Compound; Symmetry; Case; Theory; Remark; Formation energy [eV]
Si4GeC3; #215; neutral silicon vacancy (VSi), vs. pure elements, 32 atoms/cell; DFT-PBEsol; doubtful; 1.25
6H-SiC; P63mc; neutral O interstitial, 48-atom cell, Si-rich; WC; doubtful: it includes the strain energy of another functional's geometry; 1.01
Hf2SSe2Te; #156; neutral hafnium vacancy (VHf) (next to 3 Se and 3 Te), vs. pure elements, 24 atoms/cell; r²SCAN+rVV10+SOC; doubtful: it includes the strain energy of another functional's geometry; 5.06
B20 RuSi; -; neutral silicon vacancy (VSi), supercell of 32 atoms, under ruthenium-rich conditions; DFT-r2SCAN; doubtful: it includes the strain energy of another functional's geometry; 1.42
CdZnTe2; #160; neutral interstitial tellurium (Te(i)), vs. pure elements, 28 atoms/cell; DFT-r2SCAN; -; 1.74
TaMoN2; P-3m1; neutral N vacancy (site 2 of 2), 32-atom cell, from the pure elements; DFT-r2SCAN; doubtful: it includes the strain energy of another functional's geometry; 2.69
Si2GeN4; #11; neutral silicon-on-germanium antisite defect (SiGe), vs. pure elements, 42 atoms/cell; PBE+D3(BJ); doubtful: it includes the strain energy of another functional's geometry; -2.76
HfW2Ti5C8; #12; neutral titanium vacancy (VTi) (site 3 of 3), vs. pure elements, 32 atoms/cell; DFT-r2SCAN; -; 8.24